DFT results

When CoSc<sub>2</sub>C<sub>3</sub> (No. 38) is calculated with DFT (r2SCAN), the shear modulus μ is 114 GPa and the Young's modulus of elasticity is 284 GPa.